{"compound": "trigonal Ga1 Si1 Te3", "space_group": "P-31m, no. 162", "method": "r²SCAN+rVV10", "computed E_g (direct) [eV]": 0.53, "computed band-gap energy (incl. SOC) [eV]": 0.15}
{"compound": "Rb2TlRhBr6", "space_group": "Fm-3m", "method": "hybrid DFT (HSE06)", "computed E_g (direct) [eV]": 1.97, "computed band-gap energy (incl. SOC) [eV]": 1.77, "computed lowest direct bandgap including spin-orbit interaction [eV]": 1.77}
{"compound": "orthorhombic In3 P1 Te3", "space_group": "Pmn2_1, no. 31", "method": "hybrid DFT (HSE06)", "computed E_g (direct) [eV]": 0.58, "computed band-gap energy (incl. SOC) [eV]": 0.52, "computed lowest direct bandgap including spin-orbit interaction [eV]": 0.52}
{"compound": "monoclinic C13H8F2O", "space_group": "C2/c, no. 15", "method": "hybrid DFT (HSE06)", "computed E_g (direct) [eV]": 4.05, "computed band-gap energy (incl. SOC) [eV]": 4.05}